Computed values

We ran r²SCAN+rVV10 on a Si dangling bond back-bonded to three O atoms near the interface of SiO2 on Si0.75Ge0.25(001) strained to Si (3.6 Å into the amorphous SiO2 from interface 2, total charge 0, reaction: Si-H + HF → Si-F + H2) (remark: one path at one site in one model; the products have a lower arrangement; not checked against measurements) and found that its E_final − [E(isolated neutral passivated site) + E(HF, gas)] is -1.54 eV.